DFT results

Q: What does PBE+U give for a (001) slab of O3 Sn1 Zn1 (space group C2/m) (thickness t = 11.8 Å) (remark: doubtful: it includes the strain energy of another functional's geometry)?
A: The surface energy per unit area is 0.66 J m-2.

Q: What does LDA (VWN) give for a (111) slab of L12 MnPt3 (space group Pm-3m) (thickness t = 6.8 Å) (remark: doubtful: it includes the strain energy of another functional's geometry)?
A: The surface energy per unit area is 2.27 J m-2.

Task: estimate the optB88-vdW result for a (10-10) slab of Mo1 Ni1 P2 (space group P63/mmc) (thickness t = 14.5 Å) (remark: doubtful: it includes the strain energy of another functional's geometry).
Answer: surface energy per unit area 1.90 J m-2

Q: What does DFT (PBE) give for a (110) slab of Co1 Fe1 Mn1 Ni1 (space group P4mm) (thickness t = 4.1 Å)?
A: The surface energy per unit area is 1.97 J m-2.